With DFT-r2SCAN, we obtain for Cl on the S site (Cl_{S}) (site 3 of 4) in Hg₂Zn₃S₄Se (Cm) (1 in every 20 substituted) a ΔE_sub of 0.40 eV. Calculations on vanadium on the Mo site in TiWMo₂Co₁₂ (P-6m2) (1 in every 6 substituted) with DFT-HSE06 yield a ΔE_sub of -0.76 eV. Calculations on Sb on the Bi site (Sb_{Bi}) in Mg₄Ag₅Bi (P4/mmm) (1 in every 4 substituted) with DFT-PBEsol yield a ΔE_sub of 0.08 eV. With TM, we obtain for Sn substituting for Bi (site 2 of 2) in CuBi4Te7 (P-3m1) (1 in 12) (remark: doubtful: it includes the strain energy of another functional's geometry) a ΔE_sub of 0.07 eV.